DFT results

monoclinic ZnPd₅ (space group C2/m) was studied in r2SCAN meta-GGA, where its Debye characteristic temperature from elastic data equals 281.8 K.
orthorhombic AlPt₂ (space group Pnma) was studied in r2SCAN meta-GGA, where its Debye characteristic temperature from elastic data equals 282.2 K.
Within DFT (PBEsol), monoclinic InZn₃Ca₂ (space group Cm) is found to have a Debye characteristic temperature from elastic data of 286.5 K.
LaSc3O6 (space group R3) was studied in r2SCAN meta-GGA, where its Debye characteristic temperature from elastic data equals 558.3 K.
Ir12CoNi2 (space group I4/m) was studied in PET-OMat-S (machine-learned potential), where its Debye characteristic temperature from elastic data equals 403.3 K.
orthorhombic CoTa₂Si₂ (space group Immm) was studied in DFT (PBEsol) (remark: doubtful: it relaxed to a cell whose proportions differ from the given one's by over 8%), where its Debye characteristic temperature from elastic data equals 484.8 K.
Within r2SCAN meta-GGA, LaPdZn (space group Pnma) is found to have a Debye characteristic temperature from elastic data of 163.3 K.
monoclinic Ni₄Pt₃Fe₂ (space group C2/m) was studied in EAM (force field), where its Debye characteristic temperature from elastic data equals 282.8 K.
Within DFT (PBEsol), SnGe4Si (space group Cm) is found to have a Debye characteristic temperature from elastic data of 331.5 K.
Within r2SCAN meta-GGA, monoclinic Rh₄RuV (space group P2/m) is found to have a Debye characteristic temperature from elastic data of 507.9 K.
InGa2PSb2 (space group Cm) was studied in DFT (PBEsol), where its Debye characteristic temperature from elastic data equals 261.8 K.
Within r2SCAN meta-GGA, CsLiTeBr4Cl2 (space group C2) is found to have a Debye characteristic temperature from elastic data of 116.8 K.
Within DFT (PBEsol), TaNb10 (space group C2/m) is found to have a Debye characteristic temperature from elastic data of 236.3 K.
zincblende GeC was studied in PET-OMAD-S (machine-learned potential), where its Debye characteristic temperature from elastic data equals 704.0 K.
tetragonal Sn₂NiFeV₂ (space group I4̄2d) was studied in DFT (PBEsol), where its Debye characteristic temperature from elastic data equals 356.1 K.
tetragonal Zn₂GeTe₄ (space group I4̄2m) was studied in DFT (PBEsol), where its Debye characteristic temperature from elastic data equals 191.7 K.